Crystal, Space group, System, Theory, Remark, Result
ordered ZrSe1.5S1.5, -, 2D sheet, DFT-LDA, doubtful, ionization potential 5.31 eV
rhombohedral BGaP2, R3m, on the lattice of AlBP2, DFT (PBEsol), -, mean nearest-neighbour (NN) spacing 2.080 angstrom; average distance from the Ga site to its 4 nearest neighbors 2.283 angstrom
orthorhombic Si2TaZr, Pmmm, -, DFT (PBE), -, calculated density 8.043 g/cm^3; mean nearest-neighbour (NN) spacing 2.669 angstrom; a-axis lattice constant 3.735 angstrom; lattice parameter b 3.812 angstrom; c-axis lattice parameter 4.761 angstrom; average distance from the Ta site to its 12 nearest neighbors 2.915 angstrom
AgBGe, P63/mmc, -, PET-OMAD-S (machine-learned potential), -, volume per atom 14.9 Å³ per atom